Computed values

r2SCAN predicts that the interface between BaIn and Al2O3 (remark: a learned potential made the glass; this method failed a lab check: effective work function on HfO₂) has an effective work function of the metal on the dielectric of 3.33 eV.